hybrid DFT (HSE06) predicts that Ga3In3PAs5 (Cm) has a calculated largest energy gap near the Fermi level of 0.775 eV and a calculated energy separation between the highest filled and lowest empty states of 0.775 eV.
MVS gives the point defect Te_Sb in Ga4P3Sb (P1) (1 in every 4 substituted) a calculated largest energy gap near the Fermi level of 1.519 eV and a calculated energy separation between the highest filled and lowest empty states of 0.000 eV.
DFT (r2SCAN) gives the point defect Cd_In in scandium indium gallium nitride Sc3InGaN5 (R3m) (1 in every 4 substituted) a calculated largest energy gap near the Fermi level of 1.071 eV and a calculated energy separation between the highest filled and lowest empty states of 0.000 eV.
M05-2X predicts that the point defect Cd_Zn (site 3 of 6) in Zn6BeS4Te3 (Cm) (1 in every 12 substituted) has a calculated largest energy gap near the Fermi level of 4.252 eV and a calculated energy separation between the highest filled and lowest empty states of 4.252 eV.
hybrid DFT (HSE06) gives Mg2Cd4HgSe7 (R3m) a calculated largest energy gap near the Fermi level of 1.175 eV and a calculated energy separation between the highest filled and lowest empty states of 1.175 eV.
DD-RSH-CAM gives LiNbO2 (lithium niobite) (R3m) a calculated largest energy gap near the Fermi level of 2.671 eV and a calculated energy separation between the highest filled and lowest empty states of 2.671 eV.
HISS gives Ga4Al3N7 (Cm) a calculated largest energy gap near the Fermi level of 5.037 eV and a calculated energy separation between the highest filled and lowest empty states of 5.037 eV.
DFT-PBEsol predicts that the neutral point defect Si_Ge in HfGe2SiO8 (C2/m) (24-site supercell) has a calculated largest energy gap near the Fermi level of 2.307 eV and a calculated energy separation between the highest filled and lowest empty states of 2.307 eV.